DFT results

| compound | system | theory | remark | lg K for complex formation at 25 °C | standard reaction free energy ΔG° at 25 °C [kJ mol⁻¹] |
|---|---|---|---|---|---|
| complex formation step C6H5N3 + [In(H2O)6]³⁺ ⇌ [In(C6H5N3)(H2O)5]³⁺ + H2O in aqueous medium | ligand, in any protonation state: benzotriazole | ωB97M-V/SMD//B3LYP-D4 with no outer waters | this method missed its lab check; the method's mean absolute error on like measurements is 8.1 log units | 0.4 | -2.3 |